Calculations on B19 MoIr with isotropic Eliashberg theory in PBEsol yield a superconducting temperature by isotropic Eliashberg theory of 1.0 K. Experimentally, it has a superconducting temperature of 8.8 K (atomically ordered).

With isotropic Eliashberg theory in PBEsol, we obtain for TlIn₂Bi₂ [#164] a superconducting temperature by isotropic Eliashberg theory of 1.3 K.

Calculations on BaCuGe [P-6m2] with isotropic Eliashberg theory in PBEsol yield a superconducting temperature by isotropic Eliashberg theory of 1.7 K.

With isotropic Eliashberg theory in PBEsol, we obtain for KBaCu₂P₂ [#164] a superconducting temperature by isotropic Eliashberg theory of 0.0 K.

With isotropic Eliashberg theory in PBEsol, we obtain for LaAl₃ [#221] a superconducting temperature by isotropic Eliashberg theory of 0.6 K.

Calculations on Pd3Pb2Se2 [R-3m] with isotropic Eliashberg theory in PBEsol yield a superconducting temperature by isotropic Eliashberg theory of 1.9 K.

Calculations on VGa₃ [#139] with isotropic Eliashberg theory in PBEsol yield a superconducting temperature by isotropic Eliashberg theory of 0.0 K.

Calculations on perovskite-type ScRh₃B with isotropic Eliashberg theory in PBEsol yield a superconducting temperature by isotropic Eliashberg theory of 0.0 K.

With isotropic Eliashberg theory in PBEsol, we obtain for ReTc3 [P63/mmc] a superconducting temperature by isotropic Eliashberg theory of 8.6 K.

Calculations on RaBaAu [#160] with isotropic Eliashberg theory in PBEsol yield a superconducting temperature by isotropic Eliashberg theory of 0.0 K.

With isotropic Eliashberg theory in r2SCAN, we obtain for Li₃MgPb₄ [#229] a superconducting temperature by isotropic Eliashberg theory of 3.2 K.

With isotropic Eliashberg theory in PBEsol, we obtain for TiTa₆W [#160] a superconducting temperature by isotropic Eliashberg theory of 7.9 K.

Calculations on KRh₂As₂ [#139] with isotropic Eliashberg theory in r2SCAN yield a superconducting temperature by isotropic Eliashberg theory of 0.0 K.

Calculations on CaZrAl₄ [#166] with isotropic Eliashberg theory in PBEsol yield a superconducting temperature by isotropic Eliashberg theory of 0.0 K.

With isotropic Eliashberg theory in PBEsol, we obtain for Lu₂Hf₂TaAg₃ [#123] a superconducting temperature by isotropic Eliashberg theory of 1.8 K.

Calculations on TaRu₃B [#221] with isotropic Eliashberg theory in PBEsol yield a superconducting temperature by isotropic Eliashberg theory of 0.0 K.